Calculated properties

Task: estimate the ωB97M-V//ωB97X-D3(BJ) result for the gas-phase dissociation As(CF3)3 → As(CF3)2 + CF3 (remark: not checked against measurements).
Answer: bond cleavage energy at 0 K 2.67 eV

Task: estimate the PBE0-D3(BJ)//ωB97X-D3(BJ) result for the gas-phase dissociation B(SiH3)Cl2 → BCl2 + SiH3 (remark: not checked against measurements).
Answer: bond cleavage energy at 0 K 3.54 eV

Q: What does B2GP-PLYP-D3(BJ)//ωB97X-D3(BJ) give for the gas-phase dissociation AcOtBu → (CH3)3COC(O)CH2 + H (parent molecule: tert-butyl acetate) (remark: not checked against measurements)?
A: The bond cleavage energy at 0 K is 4.11 eV.

Q: What does ωB97M-V//ωB97X-D3(BJ) give for the gas-phase dissociation Zr(NMe2)3 → Zr(NMe2)2 + NMe2 (remark: not checked against measurements; a ground state's spin is unsure; spin-contaminated)?
A: The bond cleavage energy at 0 K is 3.84 eV.